## transition state for the gas-phase ligand-exchange reaction RuOF4 + TiCl4 → RuOClF3 + TiCl3F, singlet-state reaction
ωB97X-D3(BJ) results
Ru···F separation in the bond undergoing cleavage: 1.93 Å
Mayer bond index of the breaking Ru···F bond: 0.56
Ti···Cl separation in the bond undergoing cleavage: 2.27 Å
Mayer bond index of the breaking Ti···Cl bond: 0.87
incipient Ru–Cl bond distance: 2.90 Å
MBO(Ru···Cl) for the bond being formed: 0.32

## entrance-channel complex of the gas-phase RuOF4 + HCOOH → RuO(HCOO)F3 + HF protolysis, spin-zero state
ωB97X-D3(BJ) results
r_Ru–F (bond cleaved in the reaction): 1.95 Å
Mayer bond order for the ruthenium–fluorine bond that undergoes cleavage in the reaction: 0.63
r_H–O (bond cleaved in the reaction): 1.02 Å
Mayer bond order for the hydrogen–oxygen bond that undergoes cleavage in the reaction: 0.83
Ru-O bond distance (bond that forms during the reaction): 2.13 Å
Mayer bond order of the Ru–O bond formed in the reaction: 0.47